Calculated properties

beta-Si3N4 [P63/m], Os on Si's site, charge +1, spin 1/2, about Cs symmetry, nucleus: Os with 4 N at 1.84 to 1.96 Å, part of the defect and with the most spin
functional: r2SCAN on HSE06 geometries
remark: transition-metal guests' couplings missed their lab check; the orbital term is left out, and may be large; the isotropic part lacks core polarization; in a test radical the isotropic part was over 25% off the all-electron value
¹⁸⁹Os anisotropic hyperfine parameter b (A∥ = a + 2b): -63.4 MHz

4H-SiC, Os incorporated on the Si sublattice (Os_Si), 4H polytype, charge +1, spin 1/2, on the quasi-cubic site of Si, about Cs symmetry, nucleus: Os with 4 C at 1.95 to 1.98 Å, part of the defect and with the most spin
functional: HSE
remark: transition-metal guests' couplings missed their lab check; the orbital term is left out, and may be large; the isotropic part lacks core polarization; in a test radical the isotropic part was over 25% off the all-electron value
¹⁸⁹Os anisotropic hyperfine parameter b (A∥ = a + 2b): -65.4 MHz